Computed values

La3NiPt2Zn3 [P-62m]
functional: r²SCAN
magnitude of e²qQ/h at the Zn site: 9.62 MHz
highest pure quadrupole resonance frequency of zinc: 2.88 MHz

Ba2Ag(BO3)2 [C2/m]
functional: r²SCAN
number of 4d electrons per silver atom in filled states: 9.5
occupied Ag 4d band center relative to the valence band maximum: -3.66 eV
number of 5p electrons per barium atom in filled states: 5.9
occupied Ba 5p band center relative to the valence band maximum: -11.16 eV
number of 2p electrons per boron atom in filled states: 1.1
occupied B 2p band center relative to the valence band maximum: -4.71 eV